Simulation summary

| crystal | space group | method | result |
|---|---|---|---|
| YPd₄Sn₃ | Pm, monoclinic | DFT (r2SCAN) | G 30.4 GPa; modulus of elasticity 83.7 GPa; Poisson's ratio 0.38; crystal density 9.32 g/cc; incompressibility K 111 GPa; elastic anisotropy (universal index) 0.53 |
| Sc3AuO | I4/mcm | DFT (r2SCAN) | average volume per atom 16.6 Å^3/atom |
| Ba₃NiRuSbO₉ | P3̄m1, trigonal | hybrid DFT (HSE06) | calculated minimum direct energy gap 2.67 eV |
| NaLiScCl₅ | C2/c, monoclinic | r2SCAN+rVV10 | m_e* (4° from [001]) 1.2 mₑ; effective mass of conduction electrons along a direction inclined 4° to the reciprocal lattice vector a* 6.9 mₑ |
| NaYZn₂F₈ | I422, tetragonal | DFT (r2SCAN) | ΔE(VB1–VB2) 0.00 eV |
| RbPuAu₂Sb₂ | P3̄m1, trigonal | r2SCAN+rVV10 | plasma energy 0.31 eV; square root of the mean-square Fermi velocity 1.60 ×10⁵ m/s; ρ_0λ product 986 ×10⁻¹⁶ Ω m²; ω_p,min 0.08 eV; maximum Drude plasma frequency 0.37 eV; ρλ product along the best axis 684 ×10⁻¹⁶ Ω m² |
| scheelite-type LaAsO₄ | - | r2SCAN shifted to the HSE06 gap | n_∞ 1.87; high-frequency dielectric constant 3.49; real part of the complex refractive index at 589 nm 1.89; static electronic birefringence 0.010; optical birefringence at 589 nm 0.011; Abbe coefficient 53 |
| BP | R3̄m, rhombohedral | DFT (r2SCAN) | smallest boron–boron separation d_min 1.77 Å; nearest-neighbour bond length d(B–P) 1.96 Å |
| Cs₃TiTe₃ | C2/m, monoclinic | r2SCAN+rVV10 | formation energy from the elements -1.19 eV/atom |
| BaNi₂Si₂ | I4/mmm, tetragonal | DFT (r2SCAN) | bandwidth of hyperbolic dispersion 0.00 eV; average interband dielectric loss factor ε″ over the 800–2500 nm band 19 |
| Zn2TiON2 | Cmc21 | DFT (r2SCAN) | average volume per atom 12.1 Å^3/atom |
| Sr₂IrPt₃Ga₄ | P4̄m2, tetragonal | DFT (r2SCAN) | bare Drude plasma energy 4.03 eV; smallest principal value of unscreened ħω_p 3.22 eV; lowest-energy plasmon 13.13 eV; plasmonic FOM (−Re ε/Im ε) at 633 nm 0.33; solar absorptance of an opaque sample 37 %; T_vis of a 10 nm film 26 % |
| LaSc₃(BO₃)₄ | C2/c, monoclinic | DFT (r2SCAN) | electron band mass 41.00 mₑ |
| C₁₂H₁₅IO₆ | P2₁, monoclinic | r2SCAN+rVV10 | occupation n_2p per C atom 2.6; centroid of the occupied C 2p PDOS (E_VBM = 0) -5.37 eV; occupation n_1s per H atom 0.6; centroid of the occupied H 1s PDOS (E_VBM = 0) -5.95 eV; occupation n_2p per O atom 4.6; centroid of the occupied O 2p PDOS (E_VBM = 0) -4.52 eV |
| Tl₂Cu₂SeS₃ | C2, monoclinic | DFT (r2SCAN) | solar absorptance of an opaque sample 65 %; T_vis of a 10 nm film 52 %; bandwidth of hyperbolic dispersion 0.00 eV; average interband dielectric loss factor ε″ over the 800–2500 nm band 12 |
| Sr₃Ag₃Zn₂ | Cmcm, orthorhombic | DFT (r2SCAN) | density of states at the Fermi energy 0.55 per eV per atom |